Compound	Symmetry	Case	Method	Remark	Highest Γ-point phonon frequency [cm-1]
SrCaO2	R-3m	-	PBEsol	without LO-TO splitting	447
AgO2Pd	Pmmm	-	r2SCAN	doubtful: two programs disagree under PBEsol; without LO-TO splitting	546
Ca4CdPd4Zn	C2/m	-	PBEsol	without LO-TO splitting	219
InIr3	Pm-3m	-	PET-MAD-S 1.6 (machine-learned potential)	without LO-TO splitting	197
Au2GeTe3	Imm2	-	PET-OMat-S (machine-learned potential)	without LO-TO splitting	187
Ge2BiSbSe5	Cm	+1% uniaxial strain along [100], other dimensions held	PBEsol	without LO-TO splitting	186
CuNbTiW	Pmmm	-	PBEsol	without LO-TO splitting	267
Au2GeHgTe4	I-42m	-	PBEsol	without LO-TO splitting	202